Simulation summary

We ran r²SCAN on Zr$_2$Mo$_3$Al in R$\bar{3}$m, #166 (remark: doubtful) and found that its resistivity times mean free path, ρλ (mean over directions) is 9.360 10⁻¹⁶ Ω m². When YScTi in I4mm, #107 is calculated with GGA-PBEsol, the resistivity times mean free path, ρλ (mean over directions) is 11.04 10⁻¹⁶ Ω m², the resistivity times mean free path, ρλ (in the basal plane) is 8.960 10⁻¹⁶ Ω m², the resistivity times mean free path, ρλ (along c) is 20.58 10⁻¹⁶ Ω m², the Poisson's ratio (Hill average) is 0.287, the longitudinal speed of sound in a polycrystal is 4.697 km/s and the transverse speed of sound in a polycrystal is 2.566 km/s. When Ca$_2$ZnY in P4mm, #99 is calculated with GGA-PBEsol, the resistivity times mean free path, ρλ (mean over directions) is 20.26 10⁻¹⁶ Ω m², the resistivity times mean free path, ρλ (in the basal plane) is 21.17 10⁻¹⁶ Ω m², the Poisson's ratio (Hill average) is 0.251, the longitudinal speed of sound in a polycrystal is 4.097 km/s, the transverse speed of sound in a polycrystal is 2.364 km/s and the elastic Debye temperature is 251.1 K. We ran GGA-PBEsol on ScPdIn in Cmcm and found that its resistivity times mean free path, ρλ (mean over directions) is 13.22 10⁻¹⁶ Ω m², its resistivity times mean free path, ρλ (in the basal plane) is 17.98 10⁻¹⁶ Ω m², its resistivity times mean free path, ρλ (along c) is 8.644 10⁻¹⁶ Ω m², its Poisson's ratio (Hill average) is 0.371, its longitudinal speed of sound in a polycrystal is 4.311 km/s and its transverse speed of sound in a polycrystal is 1.953 km/s. We ran GGA-PBEsol on Zr$_2$ZnAl in P4/mmm, #123 and found that its resistivity times mean free path, ρλ (mean over directions) is 10.81 10⁻¹⁶ Ω m², its resistivity times mean free path, ρλ (in the basal plane) is 8.591 10⁻¹⁶ Ω m², its resistivity times mean free path, ρλ (along c) is 22.31 10⁻¹⁶ Ω m², its Poisson's ratio (Hill average) is 0.318, its longitudinal speed of sound in a polycrystal is 5.242 km/s and its transverse speed of sound in a polycrystal is 2.708 km/s. When ScCuAg$_2$ in P4mm, #99 is calculated with GGA-PBEsol, the resistivity times mean free path, ρλ (mean over directions) is 11.92 10⁻¹⁶ Ω m², the resistivity times mean free path, ρλ (in the basal plane) is 14.35 10⁻¹⁶ Ω m², the resistivity times mean free path, ρλ (along c) is 8.898 10⁻¹⁶ Ω m² and the Poisson's ratio (Hill average) is 0.352. We ran GGA-PBEsol on PdCuZnAl in P4mm and found that its resistivity times mean free path, ρλ (mean over directions) is 8.479 10⁻¹⁶ Ω m², its resistivity times mean free path, ρλ (in the basal plane) is 8.244 10⁻¹⁶ Ω m², its resistivity times mean free path, ρλ (along c) is 8.991 10⁻¹⁶ Ω m² and its Poisson's ratio (Hill average) is 0.362. When Ir$_2$GaAl in P4/mmm, #123 is calculated with GGA-PBEsol, the resistivity times mean free path, ρλ (mean over directions) is 18.96 10⁻¹⁶ Ω m², the resistivity times mean free path, ρλ (in the basal plane) is 18.14 10⁻¹⁶ Ω m², the resistivity times mean free path, ρλ (along c) is 20.87 10⁻¹⁶ Ω m², the Poisson's ratio (Hill average) is 0.375, the longitudinal speed of sound in a polycrystal is 4.777 km/s and the transverse speed of sound in a polycrystal is 2.136 km/s. When LaLiAuAg in R3m, #160 is calculated with GGA-PBEsol, the resistivity times mean free path, ρλ (mean over directions) is 18.22 10⁻¹⁶ Ω m², the resistivity times mean free path, ρλ (in the basal plane) is 17.39 10⁻¹⁶ Ω m², the resistivity times mean free path, ρλ (along c) is 20.15 10⁻¹⁶ Ω m², the Poisson's ratio (Hill average) is 0.398, the longitudinal speed of sound in a polycrystal is 3.019 km/s and the transverse speed of sound in a polycrystal is 1.242 km/s. We ran GGA-PBEsol on Ag$_2$CuSn in P4/mmm, #123 and found that its resistivity times mean free path, ρλ (mean over directions) is 8.930 10⁻¹⁶ Ω m², its resistivity times mean free path, ρλ (in the basal plane) is 8.877 10⁻¹⁶ Ω m², its resistivity times mean free path, ρλ (along c) is 9.037 10⁻¹⁶ Ω m², its Poisson's ratio (Hill average) is 0.377, its longitudinal speed of sound in a polycrystal is 3.876 km/s and its transverse speed of sound in a polycrystal is 1.722 km/s. When TaPtCoAl in P4mm, #99 is calculated with GGA-PBEsol, the resistivity times mean free path, ρλ (mean over directions) is 12.89 10⁻¹⁶ Ω m², the resistivity times mean free path, ρλ (in the basal plane) is 11.19 10⁻¹⁶ Ω m², the resistivity times mean free path, ρλ (along c) is 18.50 10⁻¹⁶ Ω m², the Poisson's ratio (Hill average) is 0.293, the longitudinal speed of sound in a polycrystal is 5.188 km/s and the transverse speed of sound in a polycrystal is 2.806 km/s. When MgScPt in I4mm, #107 is calculated with GGA-PBEsol, the resistivity times mean free path, ρλ (mean over directions) is 19.60 10⁻¹⁶ Ω m², the resistivity times mean free path, ρλ (in the basal plane) is 16.00 10⁻¹⁶ Ω m², the resistivity times mean free path, ρλ (along c) is 35.61 10⁻¹⁶ Ω m², the Poisson's ratio (Hill average) is 0.314, the longitudinal speed of sound in a polycrystal is 4.117 km/s and the transverse speed of sound in a polycrystal is 2.145 km/s. When MoAuAl in I4mm, #107 is calculated with GGA-PBEsol, the resistivity times mean free path, ρλ (mean over directions) is 12.56 10⁻¹⁶ Ω m², the resistivity times mean free path, ρλ (in the basal plane) is 10.08 10⁻¹⁶ Ω m², the resistivity times mean free path, ρλ (along c) is 24.71 10⁻¹⁶ Ω m², the Poisson's ratio (Hill average) is 0.390, the longitudinal speed of sound in a polycrystal is 4.659 km/s and the transverse speed of sound in a polycrystal is 1.976 km/s. We ran GGA-PBEsol on ScVN$_2$ in R$\bar{3}$m, #166 and found that its resistivity times mean free path, ρλ (mean over directions) is 11.29 10⁻¹⁶ Ω m², its resistivity times mean free path, ρλ (in the basal plane) is 9.643 10⁻¹⁶ Ω m², its resistivity times mean free path, ρλ (along c) is 17.17 10⁻¹⁶ Ω m², its Poisson's ratio (Hill average) is 0.216, its longitudinal speed of sound in a polycrystal is 9.925 km/s and its transverse speed of sound in a polycrystal is 5.970 km/s. We ran GGA-PBEsol on Sr$_2$CuZn in R3m, #160 and found that its resistivity times mean free path, ρλ (mean over directions) is 17.02 10⁻¹⁶ Ω m², its resistivity times mean free path, ρλ (in the basal plane) is 16.09 10⁻¹⁶ Ω m², its resistivity times mean free path, ρλ (along c) is 19.25 10⁻¹⁶ Ω m², its Poisson's ratio (Hill average) is 0.316, its longitudinal speed of sound in a polycrystal is 2.964 km/s and its transverse speed of sound in a polycrystal is 1.537 km/s. When TiCuAl in Imma is calculated with GGA-PBEsol, the resistivity times mean free path, ρλ (mean over directions) is 12.55 10⁻¹⁶ Ω m², the Poisson's ratio (Hill average) is 0.242, the longitudinal speed of sound in a polycrystal is 6.767 km/s, the transverse speed of sound in a polycrystal is 3.949 km/s and the elastic Debye temperature is 538.5 K. When CaIrGaSi in R3m, #160 is calculated with GGA-PBEsol, the resistivity times mean free path, ρλ (mean over directions) is 11.81 10⁻¹⁶ Ω m², the resistivity times mean free path, ρλ (in the basal plane) is 10.41 10⁻¹⁶ Ω m², the resistivity times mean free path, ρλ (along c) is 16.12 10⁻¹⁶ Ω m², the Poisson's ratio (Hill average) is 0.298, the longitudinal speed of sound in a polycrystal is 4.568 km/s and the transverse speed of sound in a polycrystal is 2.452 km/s. When Ti$_2$InAl in P4/mmm, #123 is calculated with GGA-PBEsol, the resistivity times mean free path, ρλ (mean over directions) is 10.81 10⁻¹⁶ Ω m², the resistivity times mean free path, ρλ (in the basal plane) is 8.020 10⁻¹⁶ Ω m², the resistivity times mean free path, ρλ (along c) is 35.69 10⁻¹⁶ Ω m², the Poisson's ratio (Hill average) is 0.257, the longitudinal speed of sound in a polycrystal is 5.923 km/s and the transverse speed of sound in a polycrystal is 3.387 km/s. When TaNbGe in I4mm is calculated with GGA-PBEsol, the resistivity times mean free path, ρλ (mean over directions) is 12.65 10⁻¹⁶ Ω m², the resistivity times mean free path, ρλ (in the basal plane) is 15.65 10⁻¹⁶ Ω m², the resistivity times mean free path, ρλ (along c) is 9.148 10⁻¹⁶ Ω m², the Poisson's ratio (Hill average) is 0.291, the longitudinal speed of sound in a polycrystal is 5.246 km/s and the transverse speed of sound in a polycrystal is 2.849 km/s. We ran GGA-PBEsol on Mo$_2$RuCu in P4mm, #99 and found that its resistivity times mean free path, ρλ (mean over directions) is 9.951 10⁻¹⁶ Ω m², its resistivity times mean free path, ρλ (in the basal plane) is 9.781 10⁻¹⁶ Ω m², its resistivity times mean free path, ρλ (along c) is 10.31 10⁻¹⁶ Ω m², its Poisson's ratio (Hill average) is 0.390, its longitudinal speed of sound in a polycrystal is 5.731 km/s and its transverse speed of sound in a polycrystal is 2.438 km/s. We ran GGA-PBEsol on AuPd2Sn in P3m1 and found that its resistivity times mean free path, ρλ (mean over directions) is 11.49 10⁻¹⁶ Ω m², its resistivity times mean free path, ρλ (in the basal plane) is 9.995 10⁻¹⁶ Ω m², its resistivity times mean free path, ρλ (along c) is 16.38 10⁻¹⁶ Ω m², its Poisson's ratio (Hill average) is 0.442, its longitudinal speed of sound in a polycrystal is 3.423 km/s and its transverse speed of sound in a polycrystal is 1.101 km/s. When Ba$_2$Ag in P$\bar{3}$m1, #164 is calculated with GGA-PBEsol, the resistivity times mean free path, ρλ (mean over directions) is 23.17 10⁻¹⁶ Ω m², the resistivity times mean free path, ρλ (in the basal plane) is 24.39 10⁻¹⁶ Ω m², the resistivity times mean free path, ρλ (along c) is 21.07 10⁻¹⁶ Ω m², the Poisson's ratio (Hill average) is 0.308, the longitudinal speed of sound in a polycrystal is 2.028 km/s and the transverse speed of sound in a polycrystal is 1.069 km/s. We ran GGA-PBEsol on LaYAuZn in P4mm, #99 and found that its resistivity times mean free path, ρλ (mean over directions) is 15.54 10⁻¹⁶ Ω m², its resistivity times mean free path, ρλ (in the basal plane) is 13.83 10⁻¹⁶ Ω m², its resistivity times mean free path, ρλ (along c) is 20.61 10⁻¹⁶ Ω m², its Poisson's ratio (Hill average) is 0.321, its longitudinal speed of sound in a polycrystal is 3.552 km/s and its transverse speed of sound in a polycrystal is 1.823 km/s. We ran GGA-PBEsol on TaRh2Zn in I4/mmm and found that its resistivity times mean free path, ρλ (mean over directions) is 13.39 10⁻¹⁶ Ω m², its resistivity times mean free path, ρλ (in the basal plane) is 42.00 10⁻¹⁶ Ω m², its resistivity times mean free path, ρλ (along c) is 5.671 10⁻¹⁶ Ω m², its Poisson's ratio (Hill average) is 0.334, its longitudinal speed of sound in a polycrystal is 5.262 km/s and its transverse speed of sound in a polycrystal is 2.628 km/s. When PtRh$_2$ in I4/mmm, #139 is calculated with GGA-PBEsol, the resistivity times mean free path, ρλ (mean over directions) is 3.548 10⁻¹⁶ Ω m², the resistivity times mean free path, ρλ (in the basal plane) is 3.341 10⁻¹⁶ Ω m², the resistivity times mean free path, ρλ (along c) is 4.051 10⁻¹⁶ Ω m², the Poisson's ratio (Hill average) is 0.289, the longitudinal speed of sound in a polycrystal is 5.535 km/s and the transverse speed of sound in a polycrystal is 3.015 km/s. We ran GGA-PBEsol on MgV$_2$Rh$_3$ in P4/mmm, #123 (on the lattice of MgTi2Rh3) and found that its resistivity times mean free path, ρλ (mean over directions) is 11.55 10⁻¹⁶ Ω m², its resistivity times mean free path, ρλ (in the basal plane) is 8.585 10⁻¹⁶ Ω m² and its resistivity times mean free path, ρλ (along c) is 37.41 10⁻¹⁶ Ω m². We ran GGA-PBEsol on Ba2SrAg in P4mm and found that its resistivity times mean free path, ρλ (mean over directions) is 27.20 10⁻¹⁶ Ω m², its resistivity times mean free path, ρλ (in the basal plane) is 25.24 10⁻¹⁶ Ω m², its resistivity times mean free path, ρλ (along c) is 32.22 10⁻¹⁶ Ω m², its Poisson's ratio (Hill average) is 0.249, its longitudinal speed of sound in a polycrystal is 2.498 km/s and its transverse speed of sound in a polycrystal is 1.444 km/s. We ran GGA-PBEsol on NbAgIn$_2$ in P4/mmm, #123 and found that its resistivity times mean free path, ρλ (mean over directions) is 20.96 10⁻¹⁶ Ω m², its resistivity times mean free path, ρλ (in the basal plane) is 21.30 10⁻¹⁶ Ω m², its resistivity times mean free path, ρλ (along c) is 20.30 10⁻¹⁶ Ω m², its Poisson's ratio (Hill average) is 0.302, its longitudinal speed of sound in a polycrystal is 4.524 km/s and its transverse speed of sound in a polycrystal is 2.409 km/s. When YNiSi in P-6m2 (on the lattice of YAuSi) is calculated with r²SCAN (remark: doubtful: it relaxed to a cell whose proportions differ from the given one's by over 8%), the resistivity times mean free path, ρλ (mean over directions) is 10.64 10⁻¹⁶ Ω m², the resistivity times mean free path, ρλ (in the basal plane) is 12.39 10⁻¹⁶ Ω m² and the resistivity times mean free path, ρλ (along c) is 8.299 10⁻¹⁶ Ω m². We ran GGA-PBEsol on Pt3IrSi2 in P-4m2 and found that its resistivity times mean free path, ρλ (mean over directions) is 16.77 10⁻¹⁶ Ω m², its resistivity times mean free path, ρλ (in the basal plane) is 16.67 10⁻¹⁶ Ω m², its resistivity times mean free path, ρλ (along c) is 16.99 10⁻¹⁶ Ω m², its Poisson's ratio (Hill average) is 0.329, its longitudinal speed of sound in a polycrystal is 4.932 km/s and its transverse speed of sound in a polycrystal is 2.491 km/s. When MgAgZn in I4mm, #107 is calculated with GGA-PBEsol, the resistivity times mean free path, ρλ (mean over directions) is 9.966 10⁻¹⁶ Ω m², the resistivity times mean free path, ρλ (in the basal plane) is 9.123 10⁻¹⁶ Ω m² and the Poisson's ratio (Hill average) is 0.340. We ran GGA-PBEsol on MgHf$_2$Zr in P4mm, #99 and found that its resistivity times mean free path, ρλ (mean over directions) is 12.26 10⁻¹⁶ Ω m², its resistivity times mean free path, ρλ (in the basal plane) is 10.98 10⁻¹⁶ Ω m², its resistivity times mean free path, ρλ (along c) is 15.96 10⁻¹⁶ Ω m², its Poisson's ratio (Hill average) is 0.281, its longitudinal speed of sound in a polycrystal is 3.871 km/s and its transverse speed of sound in a polycrystal is 2.135 km/s.